EAM (force field) gives FePdPt$_2$ (space group P4/mmm, tetragonal) (-0.75% axial strain in the [110] direction) (remark: without LO-TO splitting) a maximum zone-center phonon frequency (no LO-TO splitting) of 224 cm-1.
MACE-MPA-0 (machine-learned potential) gives Mg$_2$Cd$_2$Hg$_2$TeS$_5$ (space group C2, monoclinic) (-1.5% axial strain in the [010] direction) (remark: without LO-TO splitting) a maximum zone-center phonon frequency (no LO-TO splitting) of 304 cm-1.